Crystal & System & Functional & Remark & Si 2p3/2 binding energy shift relative to Si bonded to 2 H in gas-phase SiH2 [eV] \\
\hline
amorphous SiO2 with 4.1 OH groups/nm² & Si atom (bonded to 2 H, and to O of the surface) of intact adsorbed SiH2, coverage 0.69 per nm² & PBEsol ΔSCF on r²SCAN+rVV10 geometries & not checked against measurements; one small patch, and a learned potential made the glass; the surface is metastable, as it has a lower form; at best metastable, as a reacted form is lower & -2.23 \\